Computed values

When PtHfGe (space group P-62m) is calculated with SevenNet-l3i5 (machine-learned potential), the formation energy from the elements is -0.86 eV/atom.